Simulation summary

Formula & Case & Functional & Remark & Lower bound on the uptake rate on Mo(110) relative to that on SiO2 at 150 °C, as log10 & Maximum log10 ratio of uptake rates, Mo(110) over SiO2, at 150 °C (upper bound) \\
\hline
pristine Mo(110) compared to a-SiO2 with a surface OH density of 4.1 per nm² & initial uptake of tricarbonyl(trimethylenemethane)ruthenium after the inhibitor acetic acid (100 Pa; a full layer wherever it stays), partial pressure of the precursor: 10 Pa & transition-state theory on rev-vdW-DF2//r2SCAN+rVV10 (no better than guessing on published processes) & this method missed its lab check on sticking probabilities; first steps on ideal surfaces, not a film's selectivity; one patch of a glass that a learned potential made; the limits are for a further step that takes 1 s or no time; the reference surface relaxed to a lower form; the slab has a lower form; this approach missed its lab check on selectivity; uptake on SiO2 may be too high & 13.0 & 14.3 \\